Simulation summary

| Compound | Space group | System | Functional | Remark | Result | experiment |
|---|---|---|---|---|---|---|
| O$_{6}$ScTaTi | P4$_{2}$nm, no. 102 | electrons | HSE06+SOC | - | Seebeck coefficient at 300 K and a carrier concentration of 1e+18 cm⁻³ -679 μV K⁻¹; Seebeck coefficient at 300 K and a carrier concentration of 1e+19 cm⁻³ -481 μV K⁻¹; Seebeck coefficient at 300 K and a carrier concentration of 1e+20 cm⁻³ -285 μV K⁻¹; Seebeck coefficient at 300 K and a carrier concentration of 1e+21 cm⁻³ -105 μV K⁻¹ | - |
| B$_{2}$GeMgO$_{6}$ | R-3, no. 148 | T = 600 K | r²SCAN | - | phonon frequency below which 50% of the heat is carried 134 cm⁻¹; phonon frequency below which 90% of the heat is carried 338 cm⁻¹ | - |
| RhSnTe | P21/c | at 600 K | r²SCAN | - | a-axis lattice thermal conductivity 5.3 W/mK; κ$_{L}$,b 5.9 W/mK; lattice part of the thermal conductivity along c 5.5 W/mK | - |
| Sr2(O2)F2 | C2/m | electrons | r2SCAN+SOC | - | Seebeck coefficient at 900 K and a carrier concentration of 1e+18 cm⁻³ -770 μV K⁻¹; Seebeck coefficient at 900 K and a carrier concentration of 1e+19 cm⁻³ -572 μV K⁻¹; Seebeck coefficient at 900 K and a carrier concentration of 1e+20 cm⁻³ -374 μV K⁻¹; Seebeck coefficient at 900 K and a carrier concentration of 1e+21 cm⁻³ -181 μV K⁻¹ | - |
| MgSn(PO4)2 | C2/m | holes | HSE06+SOC | - | Seebeck coefficient at 900 K and a carrier concentration of 1e+18 cm⁻³ 790 μV K⁻¹; Seebeck coefficient at 900 K and a carrier concentration of 1e+19 cm⁻³ 592 μV K⁻¹; Seebeck coefficient at 900 K and a carrier concentration of 1e+20 cm⁻³ 393 μV K⁻¹; Seebeck coefficient at 900 K and a carrier concentration of 1e+21 cm⁻³ 195 μV K⁻¹ | - |
| CaO$_{6}$Ru$_{2}$ | Pnma, no. 62 | - | r²SCAN | - | per-axis rms displacement of Ca atoms from equilibrium at 0 K 0.047 Å; per-axis rms displacement of Ru atoms from equilibrium at 0 K 0.030 Å; per-axis rms displacement of O atoms from equilibrium at 0 K 0.054 Å | - |
| CuOPTh | P4/nmm, no. 129 | - | r2SCAN+SOC | The undoped crystal's own electrons and holes change the coefficient by 10 μV/K or more up to 10²⁰ per cm³ at 300 K, up to 10²⁰ at 600 K and up to 10²⁰ at 900 K, and the second set's often at heavier doping and lower temperature too. Those values hang on the overlap, and on giving electrons and holes the same relaxation time. r2SCAN can close a real gap | undoped Seebeck coefficient α at 300 K (scattering rate ∝ DOS) -5 μV K⁻¹; undoped Seebeck coefficient α at 600 K (scattering rate ∝ DOS) -19 μV K⁻¹; undoped Seebeck coefficient α at 900 K (scattering rate ∝ DOS) -26 μV K⁻¹ | - |
| Ag$_{2}$BaGeSe$_{4}$ | I222, no. 23 | - | r2SCAN and r2SCAN+rVV10 | - | static k value 12 | - |
| SrAc2H4S2 | I4/mmm | at 600 K | r²SCAN | - | upper cut-off frequency enclosing 50% of the integrated spectral thermal conductivity κ(ω) for 100 nm grains 66 cm⁻¹; upper cut-off frequency enclosing 90% of the integrated spectral thermal conductivity κ(ω) for 100 nm grains 125 cm⁻¹ | - |
| F$_{7}$PSn | P1, no. 1 | holes | HSE06+SOC | The holes are so heavy that they may hop rather than move in bands, which the calculation assumes | Seebeck coefficient at 900 K and a carrier concentration of 1e+18 cm⁻³ 801 μV K⁻¹; Seebeck coefficient at 900 K and a carrier concentration of 1e+19 cm⁻³ 603 μV K⁻¹; Seebeck coefficient at 900 K and a carrier concentration of 1e+20 cm⁻³ 405 μV K⁻¹; Seebeck coefficient at 900 K and a carrier concentration of 1e+21 cm⁻³ 208 μV K⁻¹ | - |
| Lu$_{2}$Se$_{3}$ (lutetium(III) selenide) | Fddd, no. 70 | T = 300 K | r2SCAN+rVV10 | - | a-axis lattice thermal conductivity 3.1 W/mK; κ$_{L}$,b 3.0 W/mK; lattice part of the thermal conductivity along c 3.0 W/mK | - |
| GaGePSr$_{2}$ | P2$_{1}$/m, no. 11 | - | HSE06+SOC | - | undoped σ/τ along the least conducting axis at 300 K 0.00053 ×10¹⁸ per Ω m s; undoped σ/τ along the least conducting axis at 600 K 0.058 ×10¹⁸ per Ω m s; undoped σ/τ along the least conducting axis at 900 K 0.33 ×10¹⁸ per Ω m s | - |
| GaO$_{3}$Sc | P6$_{3}$cm, no. 185 | - | r²SCAN | signs depend on the cell's orientation | nonlinear optical coefficient d$_{33}$ 1.19 pm/V; nonlinear optical coefficient d$_{31}$ -0.60 pm/V | - |
| Dy$_{2}$O$_{2}$Te (dysprosium oxytelluride) | I4/mmm, no. 139 | holes | r2SCAN+SOC | - | max. power factor/τ (T = 300 K) 37 ×10¹⁰ W/(m K² s); max. power factor/τ (T = 600 K) 81 ×10¹⁰ W/(m K² s); max. power factor/τ (T = 900 K) 120 ×10¹⁰ W/(m K² s) | - |
| AlGeP | P3m1, no. 156 | - | HSE06+SOC | - | thermoelectric power of the undoped crystal parallel to the a axis at 600 K 196 μV K⁻¹; thermoelectric power of the undoped crystal parallel to the a axis at 900 K 70 μV K⁻¹; undoped c-axis Seebeck coefficient at 600 K -1166 μV K⁻¹; undoped c-axis Seebeck coefficient at 900 K -866 μV K⁻¹ | - |
| gugiaite (BeCa$_{2}$O$_{7}$Si$_{2}$) | - | - | r²SCAN | - | Fröhlich coupling constant α for electrons 2.41; stabilisation energy of the electron polaron 174 meV; electron effective mass including polaronic renormalisation 0.84 mₑ; mean energy of the longitudinal polar phonons 70 meV | - |
| Mg$_{2}$O$_{7}$S$_{2}$ | P-1, no. 2 | - | r²SCAN | - | centre of the most intense infrared absorption band 821 cm⁻¹; I$_{IR}$ of the strongest band 873 km/mol; sum of IR intensities 6595 km/mol; highest longitudinal-optic (LO) polar mode frequency 1300 cm⁻¹ | - |
| Pb$_{3}$O$_{2}$(SO$_{4}$) (dibasic lead sulfate) | Cmcm, no. 63 | - | r2SCAN+rVV10 | has imaginary modes; without LO-TO splitting | highest-frequency Γ mode without LO–TO splitting 1129 cm⁻¹ | - |
| MgAlBO4 | Pnma | at 600 K | r²SCAN | - | a-axis lattice thermal conductivity 5.5 W/mK; κ$_{L}$,b 10 W/mK; lattice part of the thermal conductivity along c 11 W/mK | - |
| AlF$_{2}$Na$_{5}$O$_{8}$P$_{2}$ | P-3, no. 147 | - | r²SCAN | - | Na c-axis RMS displacement at 298 K 0.115 Å; 298 K rms displacement ⟨u_⊥c²⟩^(1/2) of sodium atoms 0.115 Å; Al c-axis RMS displacement at 298 K 0.071 Å; 298 K rms displacement ⟨u_⊥c²⟩^(1/2) of aluminum atoms 0.070 Å; P c-axis RMS displacement at 298 K 0.072 Å; 298 K rms displacement ⟨u_⊥c²⟩^(1/2) of phosphorus atoms 0.070 Å | - |
| SnS$_{2}$ (tin disulfide) | R-3m, no. 166 | electrons | r2SCAN+SOC | - | Seebeck coefficient at 900 K and a carrier concentration of 1e+18 cm⁻³ -673 μV K⁻¹; Seebeck coefficient at 900 K and a carrier concentration of 1e+19 cm⁻³ -475 μV K⁻¹; Seebeck coefficient at 900 K and a carrier concentration of 1e+20 cm⁻³ -279 μV K⁻¹; Seebeck coefficient at 900 K and a carrier concentration of 1e+21 cm⁻³ -104 μV K⁻¹ | - |
| Mo2Sb2O11 | R-3m | holes | r2SCAN+SOC | - | Seebeck coefficient at 600 K and a carrier concentration of 1e+18 cm⁻³ 812 μV K⁻¹; Seebeck coefficient at 600 K and a carrier concentration of 1e+19 cm⁻³ 614 μV K⁻¹; Seebeck coefficient at 600 K and a carrier concentration of 1e+20 cm⁻³ 417 μV K⁻¹; Seebeck coefficient at 600 K and a carrier concentration of 1e+21 cm⁻³ 224 μV K⁻¹ | - |
| La2BiCuS5 | Pnma | - | HSE06+SOC | - | Seebeck coefficient α at 900 K without doping -108 μV K⁻¹ | - |
| Sb$_{2}$S$_{3}$ (antimony trisulfide) | P-1, no. 2 | - | r2SCAN+rVV10 | - | calculated min. direct gap 2.23 eV; calculated energy gap including spin-orbit interaction 1.92 eV | Sb2S3 (Pnma): smallest direct gap 1.72 eV (single crystal, direct, optical absorption); Sb2S3 (antimonite, Pnma): band gap 1.7 eV |
| LaTiO$_{2}$N (lanthanum titanium oxynitride) | I2$_{1}$2$_{1}$2$_{1}$, no. 24 | - | r²SCAN | has imaginary modes | most negative vibrational frequency of the lattice -68 cm⁻¹; upper limit of the phonon spectrum 888 cm⁻¹; ω$_{LO}$,max at Γ 888 cm⁻¹ | - |
| AgHoSn | P6$_{3}$mc, no. 186 | electrons | HSE06 | - | Seebeck coefficient at 300 K and a carrier concentration of 1e+18 cm⁻³ -10 μV K⁻¹; Seebeck coefficient at 300 K and a carrier concentration of 1e+19 cm⁻³ -11 μV K⁻¹; Seebeck coefficient at 300 K and a carrier concentration of 1e+20 cm⁻³ -11 μV K⁻¹; Seebeck coefficient at 300 K and a carrier concentration of 1e+21 cm⁻³ -12 μV K⁻¹ | - |
| Cr3Si-type Nb$_{3}$Si | - | - | r²SCAN | In frozen waves, with the same functional and other k-points, the mode nearest to the one at 43i cm⁻¹ lies at 28, so that frequency is doubtful | bulk modulus B 188 GPa | - |
| Ca4In2N | I41/amd | - | r2SCAN+SOC | The undoped crystal's own electrons and holes change the coefficient by 10 μV/K or more up to 10²⁰ per cm³ at 300 K, up to 10²¹ at 600 K and up to 10²¹ at 900 K, and the second set's often at heavier doping and lower temperature too. Those values hang on the overlap, and on giving electrons and holes the same relaxation time. r2SCAN can close a real gap. HSE06 gives these bands no gap | thermoelectric power of the undoped crystal parallel to the a axis at 300 K 14 μV K⁻¹; thermoelectric power of the undoped crystal parallel to the a axis at 600 K 24 μV K⁻¹; thermoelectric power of the undoped crystal parallel to the a axis at 900 K 31 μV K⁻¹; undoped c-axis Seebeck coefficient at 300 K -4 μV K⁻¹; undoped c-axis Seebeck coefficient at 600 K 9 μV K⁻¹; undoped c-axis Seebeck coefficient at 900 K 22 μV K⁻¹ | - |
| SrCaTi2O6 | Pmc21 | - | r²SCAN | - | per-axis rms displacement of Sr atoms from equilibrium at 298 K 0.080 Å; per-axis rms displacement of Ca atoms from equilibrium at 298 K 0.092 Å; per-axis rms displacement of Ti atoms from equilibrium at 298 K 0.066 Å; per-axis rms displacement of O atoms from equilibrium at 298 K 0.083 Å | - |
| Ni$_{3}$TeO$_{6}$ (nickel orthotellurate) | R3, no. 146 | - | r2SCAN+U | - | lattice vibrational free energy at 50 K 70 meV atom⁻¹; lattice vibrational free energy at 100 K 69 meV atom⁻¹; lattice vibrational free energy at 200 K 62 meV atom⁻¹; lattice vibrational free energy at 298 K 48 meV atom⁻¹; lattice vibrational free energy at 600 K -30 meV atom⁻¹; lattice vibrational free energy at 1000 K -190 meV atom⁻¹ | - |
| BBaBiO$_{4}$ | Pnma, no. 62 | T = 300 K | r²SCAN | - | grain-interior phonon thermal conductivity parallel to a at 100 nm grain size 0.96 W/mK; lattice thermal conductivity along the b axis within a single 100 nm grain 3.5 W/mK; c-axis κ$_{ph}$ within one 100 nm crystallite 1.1 W/mK | - |
| DyOF (dysprosium oxyfluoride) | R-3m, no. 166 | - | r²SCAN | - | specific heat c$_{v}$ at 298 K 0.314 kJ/(kg K) | - |